{"compound": "rock-salt lead selenide (110) surface", "space_group": "Fm-3m, #225", "system": "8.8 Å thick", "method": "LDA", "EA [eV]": 3.9, "observed": "PbSe (Fm-3m): electron affinity = 4.2 eV"}
{"compound": "Hf3S4Se2", "space_group": "C2/m, #12", "system": "2D slab, 2L", "method": "HSE06@PBE", "EA [eV]": 4.8}
{"compound": "Pb2SeTe (010) surface", "space_group": "Pmc21, #26", "system": "7.5 Å thick", "method": "PBE", "EA [eV]": 2.6}
{"compound": "MgGeBr6", "space_group": "R3, #146", "system": "2D slab, 1 monolayer", "method": "r2SCAN", "EA [eV]": 5.6}
{"compound": "2H-CdI2", "space_group": "P-3m1", "system": "sheet, 4 layers", "method": "MS2", "EA [eV]": 3.8}
{"compound": "Ta2O5 (tantalum pentoxide)", "space_group": "Cmmm, #65", "system": "(010) slab, 19.7 Å thick", "method": "vdW-DF2", "EA [eV]": 4.7, "observed": "Ta2O5 (phase not stated): electron affinity = 3.3 eV"}
{"compound": "thortveitite-type magnesium pyroarsenate (110) surface", "system": "10.4 Å thick", "method": "PBE+D3", "EA [eV]": 4.1}
{"compound": "InGa2AsSb2 (11-20) surface", "space_group": "P3m1, #156", "system": "8.8 Å thick", "method": "BLYP", "EA [eV]": 3.6}